Q: What does HSE06 give for the neutral I vacancy (Vac_I) (next to 1 Mg and 2 V) in a sheet of MgVI₄ (36-atom simulation cell)?
A: The height between the outermost atoms is 3.380 Å, the mean outward shift of the defect site's first shell of neighbours is 0.053 Å and the largest shift of a host atom is 0.192 Å.